Calculated properties

- Ba-doped Al12Ga24N36: VASP (PBE+U) level above the valence edge 1.362 eV, barrier to hole capture 0.401 eV, DLTS peak temperature 673 K, radiative electron capture coefficient 0.128 10⁻¹³ cm³/s
- rhombohedral Hf4CS (R3m), (01-12) slab: r2SCAN meta-GGA surface energy 2.0 J/m2
- Se-doped Al44Ga4N48: HSE (32% exact exchange) with Kumagai-Oba charge correction (+/−) depth 0.441 eV, optical ionisation energy 1.52 eV
- rhombohedral CdZn25OS25 (R3): r2SCAN meta-GGA density 4.22 g/cm³, energy above competing phases 12 meV/atom, cohesive energy 3.19 eV/atom
- triclinic K4UO5 (P-1): r2SCAN meta-GGA formation energy -2.5 eV/atom
- Ir(111)-supported Rh layer under an external strain of +1%: RPBE d-band centre -1.75 eV, lowest exchange energy with the second layer 0.11 eV, dissolution potential 0.82 V
- HO–Si–CH2–Si–OCH3 surface dimer under −1% strain: GGA-PBE strain and crowding energy 0.22 eV per dimer, ionisation energy 3.89 eV
- grossite (calcium dialuminate): r2SCAN meta-GGA density 2.90 g/cm³, energy above competing phases 2 meV/atom, cohesive energy 6.34 eV/atom; vs experimental value: density 2.9 g/cm³ (specific gravity)
- tetragonal PaSiSe (I4/mmm): r2SCAN meta-GGA formation energy -1.1 eV/atom
- TiMo2B6 (R-3m): r2SCAN meta-GGA density 6.48 g/cm³, energy above competing phases 88 meV/atom, cohesive energy 6.46 eV/atom, states at Fermi level 0.43 per eV per atom
- cubic UPb3 (Pm-3m): r2SCAN meta-GGA formation energy -0.1 eV/atom; vs experimental value: formation enthalpy -71.9 kJ/mol (AuCu3 type, 298 K)
- tetragonal Yb4Sb2O (I4/mmm), (001) slab: r²SCAN+rVV10 surface energy 0.7 J/m2